## ordered NdAl0.5Ga0.5O3 (R-3, No. 148), biaxial ε∥ = +3%, (0001) plane
SevenNet-l3i5 (machine-learned potential) results
volume: 11.8 Å³/atom